DFT results

compound & case & theory & remark & result \\
\hline
amorphous Si3N4 with 4.3 NH2 and 4.3 NH per nm² & reaction [C2H3O2]* + MoO2Br2 → Br* + [C2H3O2]MoO2Br at a full inhibitor layer of acetic acid (bound by AcOH + NH2* → C2H3O2* + NH3; 4.3 per nm²), 1.16 nm² cell, gas at 10 Pa & transition-state theory on rev-vdW-DF2//r2SCAN+rVV10 & not checked against measurements; from a constrained structure, not a true saddle; its edge-sharing tetrahedra may be unusually reactive; one patch of a glass that a learned potential made; the separated products may be too high; the slab has a lower form; with estimated vibrations & log10 of the site-normalized net reaction rate in s⁻¹ at 250 °C, with competing channels neglected -15.6; log10 of the site-normalized net reaction rate in s⁻¹ at 400 °C, with competing channels neglected -12.3; log10 of the site-normalized net reaction rate in s⁻¹ at 550 °C, with competing channels neglected -10.1 \\
amorphous SiO2 with 4.1 OH per nm² & reaction [C5H8O2]H* + RuO4 → [C5H8O2]ORuO2(OH)* at a full inhibitor layer of pivalic acid (bound by tBuCOOH + OH* → C5H9O2* + H2O; 2.8 per nm²), less one molecule per cell,, 1.45 nm² cell, gas at 10 Pa & transition-state theory on rev-vdW-DF2//r2SCAN+rVV10 & not checked against measurements; one patch of a glass that a learned potential made; the slab has a lower form; with estimated vibrations & log10 of the site-normalized net reaction rate in s⁻¹ at 150 °C, with competing channels neglected -9.6; log10 of the site-normalized net reaction rate in s⁻¹ at 250 °C, with competing channels neglected -7.7; log10 of the site-normalized net reaction rate in s⁻¹ at 350 °C, with competing channels neglected -6.3 \\
bare W(110) & reaction C6H13S* → C6H13* + S* at a full inhibitor layer of hexanethiol (bound by HexSH → C6H13S* + ½ H2; 6.1 per nm²), 1.48 nm² cell & transition-state theory on rev-vdW-DF2//r2SCAN+rVV10 & r2SCAN+rVV10 missed its lab check on layers' densities and losses; the loss may only thin the layer; the product can fall back, so it assumes a further step that takes 1 s; the products may lie far above their lowest places; the reference surface relaxed to a lower form & log10 of the site-normalized net reaction rate in s⁻¹ at 150 °C, with competing channels neglected 0.9; log10 of the site-normalized net reaction rate in s⁻¹ at 250 °C, with competing channels neglected 0.8; log10 of the site-normalized net reaction rate in s⁻¹ at 350 °C, with competing channels neglected 0.6; log10 of the site-normalized net reaction rate in s⁻¹ at 450 °C, with competing channels neglected 0.5 \\
bare TiN(100) & reaction MoO2Cl2 → MoO2Cl* + Cl* at a full inhibitor layer of acetylacetone (enol) (bound by Hacac → C5H7O2* + ½ H2; 3.4 per nm²), less one molecule per cell,, 1.78 nm² cell, gas at 10 Pa & transition-state theory on r2SCAN+rVV10 & not checked against measurements; from a constrained structure, not a true saddle; its electronic state is in doubt; the adsorbed precursor is ionized, so this holds only at about one per cell; the rate leaves out the wait in a deeper state, so may be far too fast; the top may be a constrained point on the way into the layer; with estimated vibrations & log10 of the site-normalized net reaction rate in s⁻¹ at 250 °C, with competing channels neglected 4.2; log10 of the site-normalized net reaction rate in s⁻¹ at 400 °C, with competing channels neglected 4.2; log10 of the site-normalized net reaction rate in s⁻¹ at 550 °C, with competing channels neglected 4.1 \\